Simulation summary

1. Ag₄SbAs₃Se₄ (space group Pm, monoclinic): r2SCAN mean distance from Sb to its 4 nearest neighbours 2.679 Å, mean distance from As to its 4 nearest neighbours 2.557 Å
2. GaAl7Sb2As6 (space group Pmm2): HSE06 mean distance from Sb to its 4 nearest neighbours 2.599 Å